| formula | symmetry | case | method | remark | result |
|---|---|---|---|---|---|
| Pb5Ge2Si3 | No. 160 | keeping the Sn5Ge2Si3 lattice | LAK | doubtful | DOS within ~0.2 eV of E_F 0.255 states/eV per atom |
| NiTaF6 | Fm-3m | - | DFT (PBEsol) | - | net magnetic moment μ 0.13 μ_B/atom |
| V4NbHf | No. 216 | - | r²SCAN+D3(BJ)-ATM | - | DOS within ~0.2 eV of E_F 1.859 states/eV per atom |
| HgAgCuGeS4 | No. 82 | - | HSE12s | - | calculated band-gap energy 1.34 eV |
| AuLaCa2Ba | No. 123 | - | DFT (r2SCAN) | - | DOS within ~0.2 eV of E_F 1.009 states/eV per atom; unscreened plasma energy averaged over polarisation directions 2.529 eV; bare in-plane plasma frequency ω_p,ab 2.337 eV; c-axis Drude plasma frequency 2.875 eV; ρ_0λ averaged over transport directions 24.21 10⁻¹⁶ Ω m²; ρ_0λ within the basal plane 27.73 10⁻¹⁶ Ω m² |
| GaIn4BP6 | No. 21 | - | DFT (PBEsol) | - | ΔE_f -0.13 eV per atom |
| Sn2Si7C | R3m | - | MACE-MPA-0 (machine-learned potential) | - | Hill shear modulus 31.84 GPa; polycrystalline Young's modulus (Hill) 83.02 GPa; C11 122.2 GPa; C12 48.72 GPa; C13 40.75 GPa; C33 129.9 GPa |
| Tl3BO3 | P63/m | - | DFT (PBEsol) | - | total (electronic + ionic) dielectric constant 14.0 |
| TiSrF5 | No. 15 | P = 3 GPa | PET-OMat-S (machine-learned potential) | without LO-TO splitting | top zone-centre optical mode 585 cm⁻¹ |
| AlZnSbTe | No. 160 | +2% uniaxial strain parallel to [1-100] | LC-ωPBE | - | calculated band-gap energy 6.23 eV |
| PtRhSc2 | No. 123 | - | r²SCAN-L | - | mean atomic volume 17.3 Å³ per atom |
| ZnIrHfMg | No. 216 | - | DFT (r2SCAN) | - | ΔE_f -0.54 eV per atom |